Simulation summary

Calculations on Cd atom occupying the B lattice site of a freestanding h-BN single layer with r2SCAN+rVV10 + spin-orbit coupling (remark: the electrons may not be bound; such values missed their lab check) yield a (-/2-) double acceptor level above the valence band of 5.88 eV and a (-1/-2) transition level referenced to vacuum of -0.16 eV.
Calculations on Al-site vanadium in AlN (aluminum nitride) with DD-RSH-CAM (remark: less sure for a partly filled d or f shell; this method missed its lab check) yield a (2+/+) double donor level above the valence band of 1.38 eV, a (2+/+) double donor level below the conduction band of 5.02 eV, a (+/0) donor level above the valence band of 2.38 eV, a (+/0) donor level below the conduction band of 4.01 eV, a (0/-) acceptor level above the valence band of 5.21 eV and a (0/-) acceptor level below the conduction band of 1.19 eV.